crystal  case  method  remark  core-level Ti 2p3/2 binding-energy shift (relative to the substrate's own line) [eV]
clean (100) surface of TiN  surface Ti atom (bonded to 6 N; 2.2 Å below the surface's top heavy atom; one of 13 alike)  PBEsol ΔSCF on r2SCAN+rVV10 geometries  its lab check passed, but had no case like this  -0.15
clean (001)-oriented C54 TiSi2 surface  surface Ti atom (bonded to 8 Si, and to N of the adsorbate; 0.1 Å above the adsorbate-free surface's top heavy atom; one of 2 alike) beside reacted SiH2(NHtBu)2 (split into C8H21N2Si (on Si and Ti) and H (on Si)), surface concentration Γ = 0.64 nm⁻²  PBEsol ΔSCF on r2SCAN+rVV10 geometries  its lab check passed, but had no case like this; the thin slab distorts; the surface is metastable, as it has a lower form; other products may be lower  0.68